Calculated properties

crystal	space group	case	method	remark	result
orthorhombic AgInS2	-	In_S, crystallographic site 4a located at 0.09, 0.13, 0.38	r2SCAN with HSE06 band edges	further charges may be stable	trap level E_t − E_v (3+/1+) 0.50 eV; trap depth E_c − E_t (3+/1+) 1.10 eV; trap level E_t − E_v (1+/0) 1.43 eV; trap depth E_c − E_t (1+/0) 0.18 eV
RbBiCr4O14	No. 14	V_O, 4e site (0.13, 0.22, 0.87)	r2SCAN with HSE06 band edges	further charges may be stable	number of unpaired electrons (q = +2) 0.00; number of unpaired electrons (q = +1) 1
rock-salt KH(210)	-	top layer KH, then KH, from the bulk band edges	r2SCAN meta-GGA	-	EA 0.22 eV
Ca3AsBr3(100)	No. 221	top layer Ca2AsBr, then CaBr2, from the bulk band edges	r2SCAN+rVV10	-	EA 2.37 eV
Cu2MoSe4	P-42m	As on Se's site	r2SCAN+rVV10 with HSE06 band edges	-	number of unpaired electrons (q = +1) 0.00; number of unpaired electrons (q = 0) 1; number of unpaired electrons (q = -1) 0.00
Y3InO6	No. 148	H_i, at the chemical potential limit most favorable to the defect	r2SCAN with HSE06 band edges	-	defect formation energy E^f for a mid-gap Fermi level 0.89 eV
Zn4V2O9	No. 4	v_O, 2a position (0.01, 0.18, 0.08), optimal growth conditions for forming this defect	r2SCAN with HSE06 band edges	further charges may be stable	formation energy E_f of the defect with charge +2 for a Fermi level at the top of the valence band -3.72 eV; formation energy E_f of the defect with charge +1 for a Fermi level at the top of the valence band -1.16 eV; formation energy E_f of the defect with charge 0 for a Fermi level at the top of the valence band 2.46 eV
SnTe3O8	No. 206	N_O, 16c lattice site at (0.17, 0.17, 0.17) in reduced coordinates	r2SCAN with HSE06 band edges	-	number of unpaired electrons (q = +3) 0.00; number of unpaired electrons (q = +2) 1; number of unpaired electrons (q = +1) 0.00; number of unpaired electrons (q = -1) 0.00
Ag3SbF12(001)	No. 2	top layer F, then F and F, from the bulk band edges	r2SCAN meta-GGA	-	EA 8.58 eV
CdZn2Te3	No. 9	Al_Zn, crystallographic site 4a located at 0.0, 0.42, 0.0	r2SCAN+rVV10 with HSE06 band edges	-	trap level E_t − E_v (1+/0) 2.00 eV; trap depth E_c − E_t (1+/0) 0.02 eV
Sc5Al2Te2	No. 64	Al/Te site exchange, charge: 0	r2SCAN meta-GGA	-	total energy change on exchanging the positions of two nearby atoms 1.24 eV
HgCd2O3(01-12)	No. 166	top layer Cd, then O, from the bulk band edges	HSE06 hybrid DFT	-	valence band maximum below the vacuum level 5.40 eV
Si	-	Ga migration by the interstitial mechanism, diamond-cubic, charge +1	r2SCAN meta-GGA	-	3D migration barrier 1.33 eV
BaAgSeF	P4/nmm	neutral F vacancy, F-rich	r2SCAN meta-GGA	-	E_f 6.49 eV
PdGeSeS2(001)	No. 12	top layer S, then Ge	r2SCAN+rVV10	-	Δz of surface S (positive away from the slab center) -0.03 Å
kyanite-type Al2GeO5	-	N_O, site multiplicity 2, Wyckoff letter i, coordinates 0.25, 0.51, 0.73	r2SCAN with HSE06 band edges	further charges may be stable	trap level E_t − E_v (0/1-) 3.12 eV; trap depth E_c − E_t (0/1-) 2.92 eV
Pa3Rh3Sb4	I-43d	interstitial H	HSE06 hybrid DFT	-	trap level E_t − E_v (1+/0) 0.50 eV; trap depth E_c − E_t (1+/0) 0.41 eV
Cu10Sn3(0001)	No. 176	top layer 4 Cu, then Cu and, on the other side, top layer CuSn3, then 4 Cu	r2SCAN meta-GGA	-	mean specific surface energy 1.21 J/m²; directionally averaged mean tensile surface stress f 3.0 N/m
Zr5Si0.75Ir2.25	No. 193	random substitutional alloy	r2SCAN meta-GGA	-	mixing energy 48.7 meV atom⁻¹; interaction parameter of mixing Ω_mix 0.693 eV per shared site; crystallographic density D_x 9.70 g/cm3; volume expansion relative to Vegard's rule 0.8 %
Cu2CdSiTeSe3	Cm	In on Cd's site	r2SCAN with HSE06 band edges	-	trap level E_t − E_v (1+/0) 1.16 eV; trap depth E_c − E_t (1+/0) 0.21 eV; trap level E_t − E_v (0/1-) 1.34 eV; trap depth E_c − E_t (0/1-) 0.04 eV
C14H16CdN2O6S(001)	No. 15	top layer H, then 2 O	r2SCAN+rVV10	-	calculated surface band gap 2.83 eV
K2SrP4O12	I-4	interstitial K, in the growth that favours it most	r2SCAN with HSE06 band edges	further charges may be stable	defect formation energy E^f for a mid-gap Fermi level 0.05 eV
BaRuZn2Ga(001)	No. 123	top layer RuZn2, then BaGa	r2SCAN meta-GGA	-	work function 4.21 eV
ZrO2	P42/nmc	Li on Zr's site, in the growth that favours it most	r2SCAN with HSE06 band edges	-	formation energy E_f of the defect with charge +2 for a Fermi level at the top of the valence band 2.01 eV; formation energy E_f of the defect with charge +1 for a Fermi level at the top of the valence band 3.57 eV; formation energy E_f of the defect with charge 0 for a Fermi level at the top of the valence band 4.64 eV; formation energy E_f of the defect with charge -1 for a Fermi level at the top of the valence band 5.80 eV; formation energy E_f of the defect with charge -2 for a Fermi level at the top of the valence band 8.02 eV; formation energy E_f of the defect with charge -3 for a Fermi level at the top of the valence band 9.19 eV
Cu2MnSiS4	Pmn21	(010) surface, ending in 2 S over 2 Cu	r2SCAN meta-GGA	-	Δz of surface S (positive away from the slab center) 0.07 Å
Ta0.75Ti0.25B2	P6/mmm	random alloy	r2SCAN meta-GGA	-	formation energy from the elements -0.81 eV per atom
MgSnN2	Pna21	Mg on Sn's site	r2SCAN with HSE06 band edges	-	zero-phonon line (ZPL) for electron capture at q = -1 0.82 eV; reorganisation energy λ for electron capture by a centre of charge -1 0.44 eV; mean phonon energy E_ph for capture of an electron by the -1 charge state 55 meV; Huang–Rhys factor (lower bound) for electron capture in the -1 charge state 8.0; classical energy barrier to non-radiative electron capture by the defect in charge state -1 0.08 eV
rhombohedral B4C	R-3m	C vacancy, site 3a at 0 0 0	r2SCAN with HSE06 band edges	-	trap level E_t − E_v (0/1-) 1.59 eV; trap depth E_c − E_t (0/1-) 0.94 eV
W0.85Zr0.15S2	R3m	random alloy	r2SCAN+rVV10	-	mixing energy 46.3 meV atom⁻¹; interaction parameter of mixing Ω_mix 1.090 eV per shared site; crystallographic density D_x 6.97 g/cm3; volume expansion relative to Vegard's rule -1.0 %
4H-SiC	No. 186	Ti_Si-H_i associate	HSE06 hybrid DFT	-	pair binding energy (Ti_Si^0 + H_i^1+ → (Ti_Si-H_i)^1+, positive = bound) 0.91 eV; pair binding energy (Ti_Si^0 + H_i^1- → (Ti_Si-H_i)^1-, positive = bound) 0.78 eV
PrZnSbO(101)	No. 129	top layer Pr, then ZnO	r2SCAN meta-GGA	4f levels left out	E − E_VBM of occupied surface states 0.20 eV; average surface stress (f_xx + f_yy)/2 (positive in tension) 0.2 N/m
La2OSeF2	R-3m	La vacancy, site 6c at 0 0 0.13	r2SCAN with HSE06 band edges	-	trap level E_t − E_v (1+/2-) 0.90 eV; trap depth E_c − E_t (1+/2-) 2.86 eV; trap level E_t − E_v (2-/3-) 1.17 eV; trap depth E_c − E_t (2-/3-) 2.59 eV